With HISS, we obtain for Sc4SbS2 (space group Cmcm) an average volume per atom of 20.1 Å³ per atom. Calculations on Ti2RuNiBi2 (space group I-42d) (on the lattice of Zr2RuNiBi2) with hybrid DFT (HSE06) yield a computed band gap of 0.64 eV. With DFT (PBEsol), we obtain for cubic Cs₂LiMnCl₆ (space group #225) a ΔH_f of -1.63 eV/atom. Calculations on monoclinic Ta₃NbO₁₀ (space group #8) (at 4 GPa) with DFT (PBEsol) (remark: doubtful) yield an electron effective mass of 0.43 m_0. Calculations on hexagonal La₃CuSiSe₇ (space group #173) with hybrid DFT (HSE06) yield a computed direct band gap of 2.515 eV. Calculations on rhombohedral RbCuF₆ (space group #166) with optB88-vdW yield an average volume per atom of 15.0 Å³ per atom. With hybrid DFT (HSE06), we obtain for rhombohedral GdKSe₂ (space group #166) a max. atomic spin moment m_s of 6.872 μ_B. With DFT (PBEsol), we obtain for trigonal SrCd₂Sb₂ (space group #164) a bulk modulus B_0 of 43 GPa.